Simulation summary

With transition-state theory on rev-vdW-DF2//r²SCAN+rVV10 (no better than guessing on published processes), we obtain for the initial uptake of tetrakis(tert-butoxo)hafnium with no inhibitor on clean Cu(111) compared with amorphous InGaZnO₄ with an OH density of 6.9 nm⁻² (partial pressure of the precursor: 10 Pa) (remark: this method missed its lab check on sticking probabilities; first steps on ideal surfaces, not a film's selectivity; one patch of a glass that a learned potential made; the slab has a lower form; this approach missed its lab check on selectivity; uptake on InGaZnO4 may be too high) a log10 of the uptake rate on Cu(111) over that on InGaZnO4 (150 °C) of -5.1.